Calculated properties

Formula & Space group & Case & Functional & Remark & ΔE_sub [eV] \\
\hline
SrRhNiGa2 & I-4m2 & Pt substituting for Rh, 1 in 5 & SOGGA & doubtful: it includes the strain energy of another functional's geometry & -0.36 \\